Computed values

With HISS, we obtain for Fe on Hf's site in monoclinic HfO2 (space group P21/c) (net spin 5 μB at charge -1 and 4 μB at charge -2) (remark: the host also self-traps holes; such values missed their lab check) a vertical emission energy for recombination of a valence band hole with the defect in charge state -2 of 2.80 eV and an E_abs for hole photoemission to the valence band from q = -1 (vertical) of 4.88 eV.
With ωB97M-V//ωB97X-D3(BJ), we obtain for the gas-phase dissociation Ru(CO)3(thf) → Ru(CO)3 + THF (thf: tetrahydrofuran) (remark: not checked against measurements) a D_0 of 1.22 eV.
With ωB97M-V//ωB97X-D3(BJ), we obtain for the unimolecular decomposition TaH3⁻ → H⁻ + TaH2 in vacuum (remark: not checked against measurements; a ground state's spin is unsure) a ΔE_diss(0 K) of 3.30 eV.
Calculations on C on O's site in MgO (space group Fm-3m) (in its lowest form at each charge) with r2SCAN meta-GGA (remark: the supercell may bias an open shell's anisotropy; not checked against measurements) yield a gradient of formation energy against tensile biaxial strain, (001) plane, charge -1, p-type limit (EF at VBM) of -139 meV/%, a dE_f/dε for uniaxial stress ∥ [110] (ε > 0 in tension, q = -1, EF = E_VBM, min. over orientations) of -87 meV/% and a maximum strain derivative of the defect formation energy over orientations, uniaxial tension along [110], charge state -1, Fermi level at the VBM of -45 meV/%.